When aqueous Si–Si bond cleavage in Si(SiH3)F2-SiH3 (a cluster model of silicon) by H2O with the assistance of HF (3 additional explicit water molecules, 1 M etchant, associative mechanism) is calculated with PBE0-D3(BJ)/SMD//B3LYP-D4 (remark: this method missed its lab check), the free energy of the product complex with respect to the isolated reactants at 25 °C is -77.5 kJ mol⁻¹.
We ran RPBE on PBEsol geometries on He on an interstitial site at the 90° (edge) 1/2⟨111⟩ dislocation in Mo (space group #229) (dislocation with b = 1/2⟨111⟩ lying along ⟨112⟩ in the (110) slip plane, defect–image distance 7.7 Å along the line) (remark: the same calculation in r2SCAN missed its lab check in other metals) and found that its dislocation binding energy Eb (Eb > 0 means attraction) is 2.23 eV.
We ran PBE0-D3(BJ)//ωB97X-D3(BJ) on the post-reaction complex of the ligand exchange BCl3 + AlH3 → BHCl2 + AlH2Cl in the gas phase (singlet spin state) (remark: not checked against measurements) and found that its ΔH_298 with respect to the isolated reactants is -201.8 kJ mol⁻¹.
When Ge randomly substituted for Si in cobalt silicide (CoSi) (space group #198) (concentration 6% on the silicon sublattice, 3.1 per 100 sites overall) is calculated with PBEsol, the typical Ge–Ge nearest-neighbor distance is 3.68 Å, the typical distance d(Ge–Si) to the closest Si atom is 2.73 Å, the typical distance d(Ge–Co) to the closest Co atom is 2.34 Å, the typical Si–Si nearest-neighbor distance is 2.71 Å, the typical distance d(Si–Co) to the closest Co atom is 2.30 Å and the typical Co–Co nearest-neighbor distance is 2.68 Å.
When the aqueous cleavage of the Si-O bond of SiF3-OSi(CH3)3 (a cluster model of a silylated oxide or low-k film) by acid hydrolysis with H3O⁺ (3 additional explicit water molecules, 1 M etchant, associative mechanism) is calculated with PBE0-D3(BJ)/SMD//B3LYP-D4 (remark: this method missed its lab check; a structure keeps a stray imaginary mode), the free energy of adduct intermediate IM3 with respect to the isolated reactants at 25 °C is 54.3 kJ mol⁻¹.
When O interstitial migration in nickel silicide (Ni3Si) (space group #221) is calculated with PBEsol on rescaled r2SCAN geometries (remark: not checked against measurements), the Em (3D diffusion, without ZPE) is 0.69 eV and the energy barrier to diffusion in 3D with zero-point vibrational energy from r2SCAN is 0.62 eV.
We ran r2SCAN with HSE06 band edges on a Nb_Ga center in monoclinic Ga2O3 (at the 4i position with 6 O nearest neighbours at 2.00 Å on average) (remark: a lower state may be missing; such peaks were too low in GaN) and found that its luminescence peak if a centre of charge +1 captures a hole radiatively is 2.08 eV.
We ran PBEsol + Kubo-Greenwood on randomly placed interstitial O atoms in Co (space group P63/mmc) (6.2 per 100 lattice sites, begun with parallel moments, atoms at rest, averaged over directions) (remark: not checked against measurements) and found that its spin-up residual resistivity (spin parallel to the initial moments) is 170 μΩ-cm and its residual resistivity ρ_↓ of the spin channel antiparallel to the initial magnetic moments is 110 μΩ-cm.
We ran ωB97M-V/SMD//B3LYP-D4 with no outer waters on aqueous [CoCl2(OH)(H2O)3] (octahedral, singlet) (remark: a closed shell was kept, though an open one is lower) and found that its HOMO level is -9.835 eV, its LUMO level (possibly a diffuse orbital) is -0.520 eV, its ΔG_solv (implicit solvent) is -131.1 kJ mol⁻¹ and its dipole moment is 10.29 D.
When an O atom (bonded to 1 In, 2 Ga and 1 Zn at 1.89 to 2.17 Å) in amorphous indium gallium zinc oxide with an atomic ratio of In:Ga:Zn = 1:1:4 (quenched structure 3, no defects) is calculated with LAK on r2SCAN geometries (remark: such values missed their lab check; a learned potential made the glass), the ¹⁷O quadrupole coupling constant (C_Q) is 1.20 MHz.
When adsorbed Al(N(CH3)2)I2 on γ-TiAl(110) with Al termination is calculated with detailed balance with unit sticking on rev-vdW-DF2 (remark: this method missed its lab check on binding energies; some starts fell apart, so it may be short-lived), the base-10 logarithm of the desorption rate constant in s⁻¹ at 200 °C is -8.3, the base-10 logarithm of the desorption rate constant in s⁻¹ at 300 °C is -3.6 and the base-10 logarithm of the desorption rate constant in s⁻¹ at 400 °C is -0.4.
When the dissociation of SbClBr into SbBr and Cl in the gas phase is calculated with ωB97M-V//ωB97X-D3(BJ) (remark: not checked against measurements), the bond dissociation energy (BDE) at 0 K is 3.19 eV.
When a Hf atom (in H6HfN3; bonded to 3 N, and to 2 N of the surface) of the adsorbed product of the step N-Hf(NH2)2(NEtMe)* + NH3 → N-Hf(NH2)3* + HNEtMe (earlier: Hf(NEtMe)4 binds at N-H and loses NEtMe as HNEtMe, then NH3 replaces the grafted group's NEtMe with NH2, releasing HNEtMe (twice)) on β-Si3N4(0001) (6.0 NH2/nm², 6.0 NH/nm²) (adsorption density 0.67 nm⁻²) is calculated with PBEsol ΔSCF on r2SCAN+rVV10 geometries (remark: not checked against measurements; the product may have lower forms; less sure for a transition metal in a compound), the Hf 4f7/2 core-level shift (CLS) referenced to Hf coordinated by 4 N in the free Hf(NEtMe)4 molecule is -0.70 eV.
We ran B2GP-PLYP-D3(BJ)//ωB97X-D3(BJ) on gaseous WSF2 (name: difluorosulfidotungsten) (remark: not checked against measurements; spin-contaminated) and found that its vertical ionization potential is 8.94 eV and its adiabatic ionization energy is 8.81 eV.
We ran r2SCAN on the Σ97 (940)[001] symmetric tilt grain boundary in fcc Cu (remark: not checked against measurements) and found that its work of separation (W_sep) is 2.79 J m⁻².
When Pca2₁ ZrO2 with La on 6.25% and Ta on 6.25% of the cation sites ((001) film, -2% biaxial strain, one Zr28La2Ta2O64 SQS) is calculated with r2SCAN+rVV10, the effective coordination number of oxygen is 3.3 and the average first-shell bond length of O is 2.129 Å.